At the r2SCAN meta-GGA level, C interstitial at the asymmetric 70° (10 -6 -4 1)/(8 -6 -2 -9) grain boundary in hcp Ru (site ranked 69 of 94 from the most stable by a learned potential, 0.99 solute atoms per nm²) shows a minimum C-Ru distance of 1.91 angstrom, a Q$_{Bader}$ of solute C of -0.71 e and a Voronoi polyhedron volume of the C impurity of 10.1 Å3.